DFT results

Calculations on the reaction Ru(cymene)(chd)* → Ru(cyclo[C(CH(CH3)2)CHCHC(CH2)CHCH])(chd)* + H* on Ru(0001) precovered with 10.1 H per nm² (1.59 nm² cell, chd: 1,3-cyclohexadiene, cymene: p-cymene) with r2SCAN+rVV10//rev-vdW-DF2 (remark: the same calculation in rev-vdW-DF2 missed its lab check on clean surfaces' barriers; the search may have missed a lower arrangement of the layer; any barrier to entering the layer is left out) yield an apparent activation energy relative to the gas-phase reactant of -1.50 eV.
Calculations on decomposition of adsorbed HCOOH to adsorbed HCO and adsorbed OH on Mo(110) with 10.7 preadsorbed O atoms per nm² (1.12 nm² cell) with rev-vdW-DF2 (remark: this method missed its lab check on clean surfaces' barriers; the layer has a lower arrangement that the search missed; the barrier may be far too high, as the path may not begin at the reactant's lowest pose; counts from the reactant's rearranged layer; the top may be too high, as its layer is in a higher form than the reactant's; any barrier to entering the layer is left out) yield an apparent activation energy relative to the gas-phase reactant of -0.30 eV.